| Formula | Space group | Method | Result |
|---|---|---|---|
| La<sub>4</sub>Co<sub>2</sub>O<sub>9</sub> | C2, No. 5 | r2SCAN+U | theoretical least direct gap 1.58 eV |
| Cr4Si3F24 | R-3 | r2SCAN+U | theoretical least direct gap 3.71 eV |
| Cs<sub>5</sub>Co<sub>2</sub>O<sub>7</sub> | Cmce, No. 64 | HSE06 | theoretical least direct gap 2.81 eV; density 4.39 g/cm³ |
| Cs2BeCl4 | P21/m | HSE06 | theoretical least direct gap 6.64 eV |